Calculations on a H–La defect pair (H_i–La_Al) in corundum (Al2O3) (charge 0, spin 1/2, about C1 symmetry, nucleus: O with 4 Al at 1.85 to 1.98 Å and 1 H at 2.08 Å, 2.08 Å from the atom with the most spin) with HSE06 (remark: this charge is never the stable one) yield an a_iso(¹⁷O) of -34.9 MHz, an axial component of the ¹⁷O hyperfine tensor, (A∥ − A_iso)/2 of -8.35 MHz, a quadrupolar coupling constant χ of oxygen-17 of 2.23 MHz, an asymmetry parameter of the electric-field-gradient (EFG) tensor of 0.68, a Voronoi spin population of the atom of 0.045 electrons and a s-projected spin magnetization within the atom's PAW sphere of 0.004 electrons. With detailed balance with unit sticking on optB88-vdW//rev-vdW-DF2, we obtain for the Si-terminated HfSi(210) slab with Si2H6 adsorbed (bulk axes b < c < a) (remark: the same calculation in rev-vdW-DF2 missed its lab check on binding energies; an adsorbate has partly split) a log10 of the desorption rate constant in s⁻¹ at 200 °C of -2.1, a log10 of the desorption rate constant in s⁻¹ at 300 °C of 1.3 and a log10 of the desorption rate constant in s⁻¹ at 400 °C of 3.7.